DFT results

MnFePtGa [F-43m, No. 216] / TM / average volume per atom 12.9 Å3/atom
Ti3In [I4/mmm, No. 139] / GGA-PBEsol / calculated band gap 0.00 eV
CdGa2SnAs4 [I-42m] / MACE-MPA-0 (machine-learned potential) (remark: without LO-TO splitting) / highest-frequency Γ mode without LO–TO splitting 222 cm⁻¹
CsKNaP [P-3m1, No. 164] / HSE / formation enthalpy -0.28 eV atom⁻¹
Au2HgSiS3Se [Cm, No. 8] / HSE / calculated band gap 1.57 eV
palmierite-type strontium orthovanadate, -3% biaxial strain in the (10-10) plane / r²SCAN / lowest q = 0 optical phonon frequency ν_opt (minus sign if imaginary) -76.94 cm⁻¹ / mean high-frequency relative permittivity 3.642 / static refractive index n(0) averaged over directions 1.908
Ca2Cd2SiGe [Imma, No. 74] / PET-OMat-S (machine-learned potential) / shear sound speed (polycrystalline) 2.463 km s⁻¹ / elastic-constant Debye temperature T_D 282.3 K
Rb2LiBi [Cmcm, No. 63], +2% biaxial strain in the (001) plane / PET-OMat-S (machine-learned potential) / strain-induced change in total energy 1.985 meV/atom / direction-averaged in-plane stress σ_ip (positive for tension) 0.367 GPa
Rb2In2PbSn [P4mm, No. 99], +5.4% shear strain between [001] and [110] / r²SCAN / mean distance to the closest neighbouring atom 3.262 Å / minimum first-shell distance around Rb 3.684 Å / distance from rubidium to the furthest atom in its first coordination sphere 4.110 Å
Mo2Ru3Ni [P-6m2], +4.5% shear strain between [11-20] and [1-100] / HSE / calculated band gap 0.00 eV
CaMgTl2Br5Cl [P1, No. 1] / r²SCAN / average volume per atom 30.9 Å3/atom
Cu4ZrS4 [I-42m] / GGA-PBEsol / bulk modulus K 88 GPa
PdSn [P6_3/mmc, No. 194] / SOGGA / formation enthalpy -0.57 eV atom⁻¹
ScTiFe4 [F-43m, No. 216] / SevenNet-0 (machine-learned potential) (remark: without LO-TO splitting) / highest-frequency Γ mode without LO–TO splitting 350 cm⁻¹
TiV2CN2 [P3m1, No. 156], on the lattice of TiW2CN2 / HSE (remark: doubtful: the cells may be in different spin or electronic states, so their differences needn't come from the stated change) / electronic DOS in a window of about ±0.2 eV centered on the Fermi energy 0.089 states/eV per atom
RbAgAu2Se2 [C2/m, No. 12] / GGA-PBEsol / average volume per atom 28.6 Å3/atom